DFT results

- rhombohedral Co4Ga3Ge in R-3m: PBEsol K0 195 GPa